Crystal  Space group  Case  Theory  Remark  Result
gas-phase dissociative ionization e⁻ + Ge(OEt)4 → Ge(OEt)3 + OEt⁺ (rearranged) + 2 e⁻  -  -  B2GP-PLYP-D3(BJ)//ωB97X-D3(BJ)  not checked against measurements  thermochemical threshold energy at 0 K 10.26 eV
gas-phase reaction B(nBu)Cl2 → BHCl2 + C4H8  -  C4H8: 1-butene  PBE0-D3(BJ)  not checked against measurements  reaction enthalpy at 298 K 147.9 kJ/mol; reaction entropy at 298 K and 1 bar 163 J/(mol K)
monoclinic zirconium dioxide  P2₁/c, No. 14  point defect Re_Zr, lowest-energy configuration for each charge state  HSE06  the supercell may bias an open shell's anisotropy; not checked against measurements  lowest principal value of the elastic dipole (positive if it expands the crystal) (charge +2, Fermi level at the valence band top) -12.9 eV; middle principal value of the elastic dipole (positive if it expands the crystal) (charge +2, Fermi level at the valence band top) -6.1 eV; highest principal value of the elastic dipole (positive if it expands the crystal) (charge +2, Fermi level at the valence band top) -1.3 eV
fluorinated monoclinic HfO2(001), with 7.6 bridging F per nm²  -  etch step HCl(g) → Cl (on 1 Hf) + H (on 1 O) (HCl splitting its H-Cl bond, starting over Hf and O), simulation cell with a 1.06 nm² cross-section parallel to the surface  r2SCAN+rVV10  not checked against measurements; no saddle was found; the surface is metastable, as it has a lower form  activation barrier (from the start of the path) 0.00 eV
amorphous Si₃N₄ surface with 4.3 NH₂ nm⁻² and 4.3 NH nm⁻²  -  reaction Mo(PhEt)2 → Mo(PhEt)* + PhEt (Mo(PhEt)2 = bis(ethylbenzene)molybdenum) at a full inhibitor layer of acetic acid (bound by AcOH + NH2* → C2H3O2* + NH3; 4.3 per nm²), less one molecule per cell,, cell footprint 1.16 nm²  r2SCAN+rVV10  not checked against measurements; its edge-sharing tetrahedra may be unusually reactive; one patch of a glass that a learned potential made; other bonds change too; the slab has a lower form  reaction energy (from the separated reactants to the separated products) 0.68 eV
free pair of neutral germanium and thallium atoms  -  lowest-energy state found, classical scattering from the repulsive branch, as a function of c.m. collision energy  scalar-relativistic LDA  not checked against measurements  momentum-transfer cross section (at 100 eV) 4.82 Å²; momentum-transfer cross section (at 300 eV) 3.17 Å²; momentum-transfer cross section (at 1000 eV) 1.81 Å²; momentum-transfer cross section (at 3000 eV) 0.996 Å²
the reaction Si2H6* → SiH3SiH2* + H* on Mo(110) precovered with 1.7 (CH3)3CN per nm²  -  1.75 nm² cell  r2SCAN+rVV10//rev-vdW-DF2  the same calculation in rev-vdW-DF2 missed its lab check on clean surfaces' barriers; the saddle is mainly another motion than the bond's breaking  reverse activation barrier from the separately adsorbed products 3.29 eV; energy of the transition state relative to the gas-phase reactant -0.31 eV
amorphous InGaZnO4  -  O atom (bonded to 2 In and 1 Zn; 2.61 Å from the defect) at an O vacancy holding one H (charge -1; as H on metal; the missing O was bonded to 1 In, 1 Ga and 2 Zn; nearest metals Ga at 2.0 Å, In at 2.1 Å, Zn at 2.3 Å, Zn at 2.4 Å and In at 3.6 Å)  r2SCAN  such values missed their lab check; a learned potential made the glass; it may ionize in a larger cell; metals trap two of the electrons, and in HSE06 such forms are almost never as stable as charge +1  quadrupole coupling C_Q of ¹⁷O 4.73 MHz; field-gradient asymmetry η 0.12